Compound & Symmetry & Case & Method & Remark & Result \\
\hline
quartz (silicon dioxide) & P3$_{2}$21 & H–Ga complex (H$_{\mathrm{i}}$–Ga$_{\mathrm{Si}}$), total spin moment of 0 μB in the 0 charge state and 1 μB in the -1 charge state & HSE06 & it has rearranged away from the named sites; one charge is never the lowest (negative U); one vibration describes it poorly; such values missed their lab check & dimensionless Huang–Rhys coupling constant S for the defect relaxing in charge state 0 from its charge -1 geometry 75; ħω_eff, charge state q = 0, along the 0/-1 configuration coordinate 33 meV; ħω_eff, charge state q = -1, along the 0/-1 configuration coordinate 32 meV; photoluminescence linewidth at 0 K for recombination of a valence-band hole with the defect in charge state -1 0.59 eV \\
bare W(110) & - & reaction HfCl4 → HfCl3* + Cl* at a full inhibitor layer of butyl(dimethylamino)dimethylsilane (bound by SiMe2(nBu)(NMe2) → SiC8H20N* + ½ H2; 2.0 per nm²), 1.48 nm² cell & r²SCAN+rVV10 & not checked against measurements; from a constrained structure, not a true saddle; the inhibitors move aside, over an unknown barrier; the top may be a constrained point on the way into the layer & ΔE‡ relative to the separated reactants -0.72 eV; ΔE$_{TS}$ = E$_{TS}$(with inhibitor) − E$_{TS}$(without inhibitor), best site on each surface 2.30 eV \\
cyclo-CCCH(O)CHCHCH adsorbed on Mo(321) & - & - & rev-vdW-DF2 & this method missed its lab check & reaction energy to form it from the gases H$_{2}$O, CH$_{4}$ and H$_{2}$ 4.21 eV \\
pair of neutral Sr and Lu atoms in vacuum & - & lowest-energy state found, with respect to the isolated atoms & scalar-relativistic LDA & not checked against measurements & pair potential V(r) at r = 0.8 Å 552.9 eV; pair potential V(r) at r = 0.9 Å 342.4 eV; pair potential V(r) at r = 1 Å 216.5 eV; pair potential V(r) at r = 1.1 Å 139.9 eV; pair potential V(r) at r = 1.2 Å 91.82 eV; pair potential V(r) at r = 1.3 Å 61.33 eV \\
gaseous InCl2(OCH2CF3) & - & name: dichloro(2,2,2-trifluoroethoxo)indium & PBE0-D3(BJ)//ωB97X-D3(BJ) & not checked against measurements & ionization energy without geometry relaxation 10.63 eV; adiabatic ionization energy 9.74 eV; E(neutral) − E(anion) with both at the neutral equilibrium geometry 0.83 eV; EA_adiab 2.41 eV; vertical electron detachment energy of the anion 3.50 eV \\
layer of SiH$_{3}$ adsorbed on the silicon-terminated (021) face of C49-TiSi$_{2}$ (indexed with a < c < b) & - & supercell area of 1.36 nm² & optB88-vdW//rev-vdW-DF2 & not checked against measurements; at best metastable in rev-vdW-DF2 & mean energy of formation per adsorbate from SiH$_{4}$(g) and H$_{2}$(g) at 7.4 per nm² -0.43 eV \\
rutile SnO2 & P42/mnm & N on O's site next to N on O's site, in its lowest form at each charge & HSE06 & not checked against measurements & relaxation volume for q = +2, E$_{F}$ at the VBM 6.1 Å3; relaxation volume at charge +2, Fermi level at the bottom of the conduction band 23.7 Å3 \\
Al2O3 on Ge(001) & - & Al atom (bonded to 5 O at 1.80 to 2.18 Å; 6.0 Å into the amorphous Al2O3 from the interface) in a stack & HSE06 & one small model of the interface & IAO atomic charge of aluminum in the electronic ground state 1.34 e \\
P adatom overlayer on Al/Co-terminated CoAl(110) & - & supercell area of 0.91 nm² & optB88-vdW//rev-vdW-DF2 & not checked against measurements & mean energy of formation per adsorbate from PH$_{3}$(g) and H$_{2}$(g) at 1.1 per nm² -1.51 eV; mean energy of formation per adsorbate from PH$_{3}$(g) and H$_{2}$(g) at 4.4 per nm² -1.49 eV; mean energy of formation per adsorbate from PH$_{3}$(g) and H$_{2}$(g) at 5.5 per nm² -1.36 eV; mean energy of formation per adsorbate from PH$_{3}$(g) and H$_{2}$(g) at 6.6 per nm² -1.28 eV; mean energy of formation per adsorbate from PH$_{3}$(g) and H$_{2}$(g) at 8.8 per nm² -1.14 eV; mean energy of formation per adsorbate from PH$_{3}$(g) and H$_{2}$(g) at 11.0 per nm² -1.01 eV \\
bare amorphous InGaZnO$_{4}$ substrate & - & Cl atom (bonded to Mo, and to Zn of the surface) of intact adsorbed MoO2Cl2, adsorbed at an areal density of 0.86/nm² & HSE06 ΔSCF on r²SCAN+rVV10 geometries & its lab check passed, but had no case like this; one small patch, and a learned potential made the glass; partly dissociated, with a bond stretched by over 18%; at best metastable, as a reacted form is lower & Cl 2p3/2 core ionization energy (relative to the vacuum level of the surface with no adsorbate, calibrated using one experimental peak) 205.47 eV \\
a-InZnO (In:Zn = 1:2) & - & Zn atom (neighbours O at 1.88, 1.98 and 2.01 Å; H at 1.68 Å; nearest metal Zn at 2.88 Å; 1.68 Å from the defect) at an O vacancy holding two H (charge 0; as two H on metals; the missing O was bonded to 4 In; nearest metals In at 2.3 Å, In at 2.6 Å, In at 2.6 Å, In at 2.8 Å and Zn at 3.0 Å) & LAK ΔSCF on r²SCAN geometries & not checked against measurements; a learned potential made the glass & Zn 2p binding energy relative to the average for zinc in the defect-free film -0.04 eV \\
AlN(10$\bar{1}$0) surface without adsorbates & - & reaction Al(CH3)3(g) → Al(CH3)2* + CH3* (dissociative adsorption; Al(CH3)2 goes to the N atom and CH3 to the Al atom) at two bonded surface atoms (bare Al and bare N), 1.23 nm² supercell & transition-state theory on HSE06-D3(BJ)//r²SCAN+rVV10 & r2SCAN+rVV10 missed its lab check on barriers & log₁₀ of the first-order rate constant for reaction from the adsorbed state, in s⁻¹, at 1100 °C 12.0; log₁₀ of the first-order rate constant for reaction from the adsorbed state, in s⁻¹, at 1350 °C 12.0; log₁₀ of the first-order rate constant for reaction from the adsorbed state, in s⁻¹, at 1600 °C 12.1 \\